Formula  Symmetry  Case  Method  Remark  Highest phonon wavenumber at q = 0 (without LO–TO splitting) [cm^-1]
K2S2O5  P21/m  -2.25% biaxial strain in the (001) plane  GGA-PBEsol  without LO-TO splitting  1161
hexagonal Sc2PBi  P63/mmc  -  LDA  doubtful: it relaxed to a cell whose proportions differ from the given one's by over 8%; without LO-TO splitting  348
orthorhombic CsCuSe  Cmcm  +2.4% uniaxial strain along [100]  LDA  without LO-TO splitting  350
FrAu2CuSe2  C2/m  +1% uniaxial strain along [010]  GGA-PBEsol  without LO-TO splitting  305
tetragonal HfPt2Ag  I4/mmm  -  r²SCAN  without LO-TO splitting  173
trigonal Sn3Ge4C  P3m1  +2% uniaxial strain along [0001]  r²SCAN  without LO-TO splitting  552
Ti2Se3  R-3c  +0.5% biaxial strain in the (0001) plane  GFN1-xTB (tight binding)  without LO-TO splitting  259
L12 Pt3In  Pm-3m  +1.6% biaxial strain in the (111) plane  PET-OMAD-S (machine-learned potential)  without LO-TO splitting  183
orthorhombic ordered Hf1.5Ti0.5Pb  Fmm2  -  r²SCAN  without LO-TO splitting  241
Ti3Mg2  R-3m  -  MACE-MPA-0 (machine-learned potential)  without LO-TO splitting  276
Nb2Cr3Mo  R-3m  -1% biaxial strain in the (0001) plane  HSE06  without LO-TO splitting  403
cubic RuCu2Ag  F-43m  -  LDA  without LO-TO splitting  225
MgTaN2  I41/amd  -  MACE-MPA-0 (machine-learned potential)  without LO-TO splitting  508
B2 MnPd  -  +2% biaxial strain in the (110) plane  HSE06  not the ground state; without LO-TO splitting  202
tetragonal ScAg2GaS4  I-4  -  MACE-MPA-0 (machine-learned potential)  without LO-TO splitting  318
monoclinic ordered Cd0.5Hg0.5Se0.25S0.75  C2  -  GGA-PBEsol  without LO-TO splitting  278
orthorhombic NiPt3Co4  C222  -  GGA-PBEsol  without LO-TO splitting  251
tetragonal Ba2Nb2Se2OF2  I4/mmm  -  MACE-MPA-0 (machine-learned potential)  without LO-TO splitting  468
ZrGaGe2  I4/mmm  -  PET-OMAD-S (machine-learned potential)  without LO-TO splitting  228
tetragonal ordered ZnS0.5Se0.25Te0.25  I-4  -  r²SCAN  without LO-TO splitting  302
cubic ScRhSe  F-43m  -  MACE-MPA-0 (machine-learned potential)  without LO-TO splitting  178
trigonal Sr2CN2F2  P-3m1  -0.5% uniaxial strain along [1-100]  HISS  without LO-TO splitting  2204
tetragonal CaFeCoP2  I-4m2  on the lattice of BaFeCoP2  r²SCAN  without LO-TO splitting  379
cubic BaMgIn2  Fm-3m  -  r²SCAN  without LO-TO splitting  132